DFT results

boron in place of an tantalum atom in amorphous Ta50Si20N30, mean over sites / PBEsol on r2SCAN geometries (remark: not checked against measurements; a learned potential made the glass; sites were chosen for an easy hop of the host's atom) / vacancy exchange barrier with a neighboring Ta vacancy 1.27 eV
silicon in place of an tantalum atom in amorphous Ta2N, mean over sites / r2SCAN (remark: not checked against measurements; a learned potential made the glass; some hops don't start from their lowest state; sites were chosen for an easy hop of the host's atom) / vacancy exchange barrier with a neighboring Ta vacancy 0.32 eV